Calculated properties

Q: What does r2SCAN+rVV10 give for a surface Ta atom (bonded to 5 N, and to Cl of the adsorbate; 0.5 Å below the adsorbate-free surface's top heavy atom) beside reacted HCl (split into Cl (on Ta) and H (on Ta)) on clean c-TaN(100) with a distorted structure (surface coverage 0.65 nm⁻²) (remark: the thin slab distorts; the surface is metastable, as it has a lower form; other products may be lower)?
A: The Ta-N bond length (min) is 2.12 Å, the longest Ta–N bond length is 2.31 Å and the interatomic distance of the Ta-Cl bond (substrate to adsorbate) is 2.39 Å.